Calculated properties

Compound  Symmetry  System  Theory  Remark  Result
bixbyite In2O3  Ia-3  Te on O's site, charge +1, spin 1/2, about C1 symmetry, nucleus: Te with 1 O at 2.25 Å and 4 In at 2.55 to 3.06 Å, part of the defect and with the most spin  PBEsol on HSE06 geometries  this charge is never the stable one  local spin population from Voronoi analysis 0.277 electrons
the gas-phase dissociative electron attachment e⁻ + BBr3(py) → BBr2(py) + Br⁻  -  py: pyridine  CCSD(T)//ωB97X-D3(BJ)  not checked against measurements  thermochemical threshold at 0 K -0.24 eV